Computed values

LAK gives Y4C5 in Pbam (DFT-r2SCAN optimised structure, c_0 < a_0 < b_0) a mean Fermi velocity of 4.80 ×10⁵ m/s.